DFT results

At the r2SCAN+D4 level, NH4GeBr3 (R3m) shows a density ρ of 3.08 g/cm^3 and a decomposition energy (negative if stable) of 12 meV atom⁻¹. At the r2SCANh level, TmCuS2 (Pnma) shows a density ρ of 6.16 g/cm^3 and a decomposition energy (negative if stable) of -15 meV atom⁻¹. According to r2SCAN, Cs2ZnSiTe4 (C2) has a density ρ of 4.38 g/cm^3, a decomposition energy (negative if stable) of -8 meV atom⁻¹ and a cohesive energy per atom of 2.87 eV/atom. According to r2SCAN+rVV10, K4CdZnS4 (Pccm) has a density ρ of 2.85 g/cm^3, a decomposition energy (negative if stable) of 5 meV atom⁻¹ and a cohesive energy per atom of 3.12 eV/atom. At the HSE06+D3 level, MnI2 (P-3m1) shows a density ρ of 5.37 g/cm^3. Experimentally, it has a density of 5.01 g/cm³ (CdI2 type, from X-ray lattice parameters, X-ray diffraction). According to PBE, silver manganese oxide (Ag₃MnO₄) (P4̄3n, No. 218) has a density ρ of 6.32 g/cm^3, a decomposition energy (negative if stable) of 89 meV atom⁻¹ and a cohesive energy per atom of 3.65 eV/atom. According to r2SCAN, RbCrH4 (P-62m) has a density ρ of 2.90 g/cm^3, a decomposition energy (negative if stable) of 10 meV atom⁻¹ and a cohesive energy per atom of 2.43 eV/atom. At the r2SCAN+rVV10 level, Ag₅SbSe₄ (Cmc2₁, No. 36) shows a density ρ of 7.11 g/cm^3, a decomposition energy (negative if stable) of 10 meV atom⁻¹ and a cohesive energy per atom of 3.10 eV/atom. At the r2SCAN+rVV10 level, TlCd2Se3 (P1) shows a density ρ of 6.26 g/cm^3, a decomposition energy (negative if stable) of 72 meV atom⁻¹ and a cohesive energy per atom of 2.72 eV/atom. According to r2SCAN+U, cobalt tungsten fluoride (CoWF₆) (C2, No. 5) has a density ρ of 5.83 g/cm^3 and a decomposition energy (negative if stable) of 11 meV atom⁻¹. According to r2SCAN, Mn₆Co₁₁Ga₁₅ intermetallic (R3̄m, No. 166) has a density ρ of 8.27 g/cm^3, a cohesive energy per atom of 3.69 eV/atom and a DOS at EF of 0.316 per eV per atom. According to r2SCAN, LiAg3ZnAl (I4/mmm) has a density ρ of 7.54 g/cm^3, a decomposition energy (negative if stable) of 0 meV atom⁻¹, a cohesive energy per atom of 2.70 eV/atom and a DOS at EF of 0.25 per eV per atom. At the r2SCAN level, KLiMgTe2 (P3m1) shows a density ρ of 3.42 g/cm^3, a decomposition energy (negative if stable) of -17 meV atom⁻¹ and a cohesive energy per atom of 2.95 eV/atom. According to r2SCAN, lithium titanium fluoride (LiTiF₄) (I4₁/a, No. 88) has a density ρ of 3.67 g/cm^3, a decomposition energy (negative if stable) of 24 meV atom⁻¹ and a cohesive energy per atom of 5.11 eV/atom. At the r2SCAN level, NbFeB (P-62m) shows a density ρ of 7.94 g/cm^3, a cohesive energy per atom of 6.27 eV/atom and a DOS at EF of 0.40 per eV per atom. According to r2SCAN, Fe7NiN2 (C2/m) has a density ρ of 7.40 g/cm^3, a decomposition energy (negative if stable) of 33 meV atom⁻¹, a cohesive energy per atom of 4.75 eV/atom and a DOS at EF of 0.54 per eV per atom. At the r2SCAN level, Co₆Mn₃Ge₂Si (Immm, No. 71) shows a density ρ of 8.48 g/cm^3, a decomposition energy (negative if stable) of 2 meV atom⁻¹, a cohesive energy per atom of 4.55 eV/atom and a DOS at EF of 0.29 per eV per atom. According to r2SCAN, TiMo2Mn4Al (R-3m) has a density ρ of 7.86 g/cm^3, a cohesive energy per atom of 4.10 eV/atom and a DOS at EF of 0.371 per eV per atom. According to r2SCAN, Ta3WC3 (P4/mmm) has a density ρ of 15.11 g/cm^3, a decomposition energy (negative if stable) of 85 meV atom⁻¹, a cohesive energy per atom of 8.32 eV/atom and a DOS at EF of 0.34 per eV per atom. At the r2SCAN+rVV10 level, potassium copper bromide (KCuBr₃) (P2₁/c, No. 14) shows a density ρ of 4.18 g/cm^3, a decomposition energy (negative if stable) of -6 meV atom⁻¹ and a cohesive energy per atom of 2.95 eV/atom. At the r2SCAN+rVV10 level, Sr3Zn2As4 (C2/m) shows a density ρ of 5.21 g/cm^3, a decomposition energy (negative if stable) of -1 meV atom⁻¹, a cohesive energy per atom of 3.42 eV/atom and a DOS at EF of 0.10 per eV per atom. At the r2SCAN level, RuGe₄P₄ (P1, No. 1) shows a density ρ of 5.24 g/cm^3, a decomposition energy (negative if stable) of 34 meV atom⁻¹ and a cohesive energy per atom of 4.19 eV/atom. According to r2SCAN, strontium titanium ruthenium oxide (Sr₄TiRu₃O₁₂) (P2₁/c, No. 14) has a density ρ of 6.15 g/cm^3, a decomposition energy (negative if stable) of -4 meV atom⁻¹, a cohesive energy per atom of 5.65 eV/atom and a DOS at EF of 0.06 per eV per atom. According to r2SCAN+U+rVV10, ilmenite-type sodium manganese trichloride has a density ρ of 2.68 g/cm^3 and a decomposition energy (negative if stable) of 4 meV atom⁻¹. When it is measured, the density is 2.62 g/cm³ (ilmenite type, 293 K, immersion in toluene). According to r2SCAN+U, cadmium nickel oxide (CdNi₂O₃) (P3̄m1, No. 164) has a density ρ of 7.42 g/cm^3 and a decomposition energy (negative if stable) of 58 meV atom⁻¹. At the PBE level, lanthanum magnesium hafnium oxide (La₂MgHfO₆) (Fm3̄m, No. 225) shows a density ρ of 7.26 g/cm^3, a decomposition energy (negative if stable) of 184 meV atom⁻¹ and a cohesive energy per atom of 6.66 eV/atom. At the r2SCAN level, barium copper fluoride (BaCuF₄) (Cmc2₁, No. 36) shows a density ρ of 5.33 g/cm^3, a decomposition energy (negative if stable) of 0 meV atom⁻¹ and a cohesive energy per atom of 4.61 eV/atom. According to r2SCAN+U, double perovskite Ba2NiMoO6 (Fm-3m) has a density ρ of 6.64 g/cm^3 and a decomposition energy (negative if stable) of -23 meV atom⁻¹. At the r2SCAN level, KBa2Mn2Bi5 (Cmcm) shows a density ρ of 7.13 g/cm^3, a decomposition energy (negative if stable) of 18 meV atom⁻¹, a cohesive energy per atom of 2.89 eV/atom and a DOS at EF of 0.15 per eV per atom. At the PBE level, Os₉Cu intermetallic (P3̄m1, No. 164) shows a density ρ of 20.85 g/cm^3, a decomposition energy (negative if stable) of 40 meV atom⁻¹, a cohesive energy per atom of 7.88 eV/atom and a DOS at EF of 0.63 per eV per atom. According to r2SCAN, mercury telluride (C2/c, No. 15) has a density ρ of 8.24 g/cm^3, a decomposition energy (negative if stable) of 43 meV atom⁻¹ and a cohesive energy per atom of 1.52 eV/atom. In the lab, HgTe (F-43m) shows a cohesive energy of 1.64 eV per atom. In the lab, HgTe (coloradoite, F-43m) shows a density of 8.07 g/cm³ (natural mineral, specific gravity). At the r2SCAN level, Np3Pt2Ga9 (Immm) shows a density ρ of 10.89 g/cm^3, a decomposition energy (negative if stable) of 45 meV atom⁻¹, a cohesive energy per atom of 4.20 eV/atom and a DOS at EF of 0.35 per eV per atom.